First-principles data

LAK + Landauer transport run on Mg at the (101̄2)[12̄10] symmetric tilt grain boundary in hcp Ru, Ru-site substitution, solute areal density 5.84 nm⁻² (remark: the same calculation in r2SCAN missed its lab check on pure metals' clean boundaries; may not be converged) finished: RA_doped − RA_clean = 0.349 fΩ m², resistance-area product = 0.899 fΩ m², average reflection probability R = 61.1 %, areal Landauer conductance = 0.6799 ×10¹⁵ S/m²
r²SCAN + Landauer transport run on carbon impurity at the Σ5 (210)[001] symmetric tilt boundary in fcc iridium, at interstitial sites, 3.03 atoms nm⁻² of solute (remark: this method missed its lab check on pure metals' clean boundaries; may not be converged) finished: RA_doped − RA_clean = 0.038 fΩ m², resistance-area product = 0.494 fΩ m², average reflection probability R = 50.3 %, areal Landauer conductance = 1.018 ×10¹⁵ S/m²
r²SCAN + Landauer transport run on Cu substituting for Al at the asymmetric 31° grain boundary (-5 -3 4)/(-3 2 1) in θ-CuAl2, 7.25 antisite defects per nm², lowest-energy structure found (remark: this method missed its lab check on pure metals' clean boundaries; includes any change in the boundary's own structure; may depend on the cell's size) finished: RA_doped − RA_clean = 0.337 fΩ m²
LAK + Landauer transport run on Cl-doped Σ9 (221)[11̄0] symmetric tilt grain boundary in fcc Cu, Cu-site substitution, solute areal density 2.61 nm⁻² (remark: the same calculation in r2SCAN missed its lab check on pure metals' clean boundaries) finished: RA_doped − RA_clean = 0.391 fΩ m², resistance-area product = 0.644 fΩ m², average reflection probability R = 42.3 %, areal Landauer conductance = 0.6569 ×10¹⁵ S/m²
r²SCAN + Landauer transport run on bicrystal of bcc Mo with interstitial O at the asymmetric Σ33 33.6° boundary (2̄ 1̄3 5)∥(3̄ 3̄ 2), ML-potential energy ranking 2 of 90 (1 = lowest energy), solute loading 0.72 atoms per nm² (remark: this method missed its lab check on pure metals' clean boundaries) finished: RA_doped − RA_clean = 0.050 fΩ m², resistance-area product = 0.889 fΩ m², average probability that an electron coming from the (2̄ 1̄3 5) grain is reflected = 52.2 %, average probability that an electron coming from the (3̄ 3̄ 2) grain is reflected = 51.6 %, areal Landauer conductance = 0.5841 ×10¹⁵ S/m²
PBEsol + Landauer transport run on substitutional Cl (Si site) at the (101) twin boundary of NiSi in the MnP structure, number of solute atoms per unit GB area = 1.98 nm⁻² (remark: the same calculation in r2SCAN missed its lab check on pure metals' clean boundaries; a lower structure may exist; the solute changed the boundary's structure; may not be converged) finished: RA_doped − RA_clean = 0.7 fΩ m², resistance-area product = 2.31 fΩ m², average reflection probability R = 59.3 %, areal Landauer conductance = 0.2573 ×10¹⁵ S/m²
PBEsol + Landauer transport run on cobalt impurity at the Σ5 (310)[001] symmetric tilt boundary in fcc rhodium, Rh-site substitution, solute areal density 1.09 nm⁻² (remark: the same calculation in r2SCAN missed its lab check on pure metals' clean boundaries; what a magnetic solute adds depends strongly on the functional; may not be converged) finished: RA_doped − RA_clean = -0.005 fΩ m², resistance-area product = 0.538 fΩ m², average reflection probability R = 55.8 %, areal Landauer conductance = 1.038 ×10¹⁵ S/m²
LAK + Landauer transport run on interstitial H at the Σ3 (111)[1-10] symmetric tilt grain boundary in CsCl-type RuAl, 6.49 solute atoms per nm² (remark: the same calculation in r2SCAN missed its lab check on pure metals' clean boundaries; may not be converged) finished: RA_doped − RA_clean = 0.24 fΩ m², resistance-area product = 1.77 fΩ m², average reflection probability R = 71.0 %, areal Landauer conductance = 0.4021 ×10¹⁵ S/m²
LAK + Landauer transport run on P replacing Ti at the (131) twin boundary of C54-type TiSi₂, 2.74 solute atoms nm⁻², cell setting with a shortest and c longest (remark: the same calculation in r2SCAN missed its lab check on pure metals' clean boundaries; may not be converged) finished: RA_doped − RA_clean = -0.16 fΩ m², resistance-area product = 1.75 fΩ m², average reflection probability R = 52.3 %, areal Landauer conductance = 0.2994 ×10¹⁵ S/m²
r²SCAN + Landauer transport run on Cl substituting for Sc at the Σ11 (113)[1-10] symmetric tilt grain boundary in L12 Al3Sc, number of solute atoms per unit GB area = 1.81 nm⁻² (remark: this method missed its lab check on pure metals' clean boundaries; may not be converged) finished: RA_doped − RA_clean = 0.1 fΩ m², resistance-area product = 1.84 fΩ m², average reflection probability R = 51.3 %, areal Landauer conductance = 0.2789 ×10¹⁵ S/m²
PBEsol + Landauer transport run on Σ7(321)[1̄11] symmetric tilt GB of CsCl-type NiAl with Al replacing Ni, number of solute atoms per unit GB area = 3.26 nm⁻² (remark: the same calculation in r2SCAN missed its lab check on pure metals' clean boundaries; the solute changed the boundary's structure; may not be converged) finished: RA_doped − RA_clean = -0.014 fΩ m², resistance-area product = 0.695 fΩ m², average reflection probability R = 42.2 %, areal Landauer conductance = 0.6068 ×10¹⁵ S/m²
PBEsol + Landauer transport run on MoSi₂ (C11b structure) with Mo replaced by Sn at the (112)[11̄0] STGB, number of solute atoms per unit GB area = 1.22 nm⁻² (remark: the same calculation in r2SCAN missed its lab check on pure metals' clean boundaries; may not be converged; sensitive to the cell, as the crystal has few channels) finished: RA_doped − RA_clean = -4.7 fΩ m², resistance-area product = 8.97 fΩ m², average reflection probability R = 56.4 %, areal Landauer conductance = 0.06292 ×10¹⁵ S/m²
r²SCAN + Landauer transport run on substitutional Co on Si sites at the Σ11 (113)[11̄0] STGB in fluorite CoSi₂, number of solute atoms per unit GB area = 1.07 nm⁻² (remark: this method missed its lab check on pure metals' clean boundaries; what a magnetic solute adds depends strongly on the functional; the functionals differ on the solute's moment; may not be converged) finished: RA_doped − RA_clean = -0.29 fΩ m², resistance-area product = 1.69 fΩ m², average reflection probability R = 57.6 %, areal Landauer conductance = 0.3401 ×10¹⁵ S/m²